Computed values

With GGA-PBE, we obtain for Rb3WN3 (space group C2/m) a cell volume per atom of 23 Å3/atom.
Calculations on ScPtGa (space group P$\bar{6}$2m) with r²SCAN yield a bulk elastic modulus of 137 GPa.
With r2SCAN with spin-orbit coupling, we obtain for CuZn$_2$GaTe$_4$ (space group I$\bar{4}$2m) an E$_g$ (r2SCAN+SOC) of 1.00 eV.
Calculations on Cr2O3F (space group P1) with r2SCAN+U yield a cell volume per atom of 10 Å3/atom.
Calculations on Ag$_4$Cl$_5$F$_3$ (space group Pm) with r²SCAN (remark: the magnetic order is undecided) yield a largest atom-resolved magnetic moment of 0.45 μ_B, a saturation magnetic polarisation J$_s$ of 0.16 T, an absolute DOS spin polarization at E$_F$ of 34 % and an E(lowest non-FM order) − E(FM) of 3 meV per magnetic atom.
Calculations on LiMn$_2$F$_6$ (space group P4$_2$/mnm) with GGA-PBE yield a magnetization M of 1.0 μ_B/atom.
Calculations on yellow-phase CsSnI3 (space group Pnma) with r2SCAN+rVV10 yield a calculated electronic band gap of 2.3 eV.
With r2SCAN+rVV10, we obtain for LiAuF$_6$ (space group R$\bar{3}$) a crystallographic density D$_x$ of 5.69 g/cm³, a decomposition energy (negative if stable) of -128 meV atom⁻¹ and a cohesive energy of 3.01 eV/atom.
With r2SCAN+rVV10, we obtain for FeSeBr (space group Pca2$_1$) a largest atom-resolved magnetic moment of 3.52 μ_B, a saturation magnetic polarisation J$_s$ of 0.00 T and an E(lowest non-FM order) − E(FM) of -348 meV per magnetic atom.
With r²SCAN, we obtain for Ti$_2$Sn$_3$ (space group Cmce) a crystallographic density D$_x$ of 7.17 g/cm³, a decomposition energy (negative if stable) of -12 meV atom⁻¹, a cohesive energy of 4.13 eV/atom and a D(E$_F$) of 0.39 per eV per atom.
Calculations on TiMn$_2$Si$_6$ (space group C222) (NM calculation) with r²SCAN yield a cell volume per atom of 12 Å3/atom.
Calculations on GeMo2Si3N8 (space group Pm) with HSE06 yield a calculated minimum vertical gap between the valence and conduction bands of 2.45 eV.
With r²SCAN, we obtain for USiSe (space group I4/mmm) (remark: the magnetic order is undecided) a magnetization M of 0.7 μ_B/atom.
With r²SCAN, we obtain for NiV$_2$N$_2$ (space group I4/mmm) (NM calculation) a calculated electronic band gap of 0.0 eV.
Calculations on Cs$_3$CdCl$_5$ (space group I4/mcm) with HSE06 yield a calculated minimum vertical gap between the valence and conduction bands of 4.98 eV.
Calculations on TaIrSi (space group F$\bar{4}$3m) (compare: structure) with RPBE against the same structure yield a RPBE energy above the lower-energy polymorph in the attempt's report of 69 meV atom⁻¹.